Calculated properties

tetragonal Ba₃In₂O₅Te (space group P4/mmm) | r²SCAN shifted to the HSE06 gap | index of refraction at 589 nm for light polarized perpendicular to the c-axis 2.32 | index of refraction along c at a wavelength of 589 nm 2.60
tetragonal TiPt₉Cu₂ (space group P4/mmm) | r2SCAN | average volume per atom 15 A^3/atom
YRhAg (space group P63/mmc) | r2SCAN | mean atoms-in-molecules (AIM) basin volume for Y 14.3 Å3 | mean atoms-in-molecules (AIM) basin volume for Rh 23.5 Å3 | mean atoms-in-molecules (AIM) basin volume for Ag 20.1 Å3
orthorhombic ordered Cs₀.₆Li₀.₄Br (space group Imm2) | r²SCAN+rVV10 shifted to the HSE06 gap | zero-frequency electronic refractive index 1.73 | clamped-ion dielectric permittivity ε(∞) 2.99 | refractive index n (λ = 589 nm) 1.76 | long-wavelength refractive-index anisotropy 0.001 | optical anisotropy Δn (589 nm) 0.001 | Abbe number 38